Computed values

Task: estimate the HSE result for rock-salt NaH ((001) plane strained biaxially by +2%, remaining dimensions unchanged).
Answer: calculated E_gap 4.7 eV